Calculated properties

Formula  Space group  Method  CIELAB lightness L*  a* value  CIE b*  C*ab
intermetallic Ba2Mg2Zn15  R-3m, no. 166  r2SCAN meta-GGA  89  0.00  0.00  0.00
HfNi7P2 (hafnium nickel phosphide)  I4/mmm, no. 139  r2SCAN meta-GGA  79  -2  5  5
La3Al2Si4 (lanthanum aluminum silicide)  C2/m, no. 12  r2SCAN meta-GGA  77  1  3  3
intermetallic HfZrBi  P4/nmm, no. 129  r2SCAN meta-GGA  76  0.00  1  1
TiTaSi2As2  P4mm, no. 99  r2SCAN meta-GGA  75  1  -4  4
BaPuTi2O6  P4/mmm  r2SCAN+U  42  -3  -3  4
Y2NiSi3  P6/mmm  r2SCAN meta-GGA  75  1  6  7
La3Y2ScTe6 (lanthanum yttrium scandium telluride)  C2/m, no. 12  r2SCAN+rVV10  52  18  14  23
YPd2Si (yttrium palladium silicide)  Pnma, no. 62  r2SCAN meta-GGA  78  -1  7  7
intermetallic Y2Cu2Ag  P4/mbm, no. 127  r2SCAN meta-GGA  79  3  21  22
intermetallic LaY2In2  Cmcm, no. 63  r2SCAN meta-GGA  81  1  1  1
Sr2Pd4GeBi3  P-4m2  r2SCAN meta-GGA  75  11  23  26